According to HSE06 (relaxed in HSE06), an interstitial O2 molecule in amorphous In-Ga-Zn oxide (In:Ga:Zn = 4:1:1) (at a site beside a void where it rests at charge 0 as a triplet O2 molecule, with O bonded to no metal, and O bonded to no metal, Fermi level at the conduction band minimum, against O2 gas) (remark: a learned potential made the glass; not checked against measurements, and a related check on crystals missed; without dispersion; one site in one model) has an E_f (q = 0) of 1.17 eV, an E_f (q = -1) of 0.73 eV and an E_f (q = -2) of 0.04 eV.
According to r2SCAN+rVV10 on r2SCAN geometries, the recoil ejection of O from the surface of rearranged form of amorphous SiO2 with OH (kick along the outward normal to the O atom, which has 2 O-Si bonds to the surface and lies 1.59 Å below the highest atom, 1.45 nm² cell at 0 K) (remark: not checked against measurements; a learned potential made the glass) has an E_removal (neutral O to infinite separation, unrelaxed) of 9.37 eV.
According to r²SCAN, ZrB2 (space group P6/mmm) (AlB2-type structure, in shear on (10-10) along [-12-10], other stresses relaxed) has a lowest phonon frequency at 17.5% shear strain (small-supercell wavevectors, translational modes excluded, negative if imaginary) of 4.09 THz.
At the optB86b-vdW on r2SCAN geometries level, Au at an interstitial site in MoSi2 (space group I4/mmm) (remark: not checked against measurements; may not be converged with the cell's size) shows a dissolution energy of Au, referenced to bulk Au of 5.53 eV.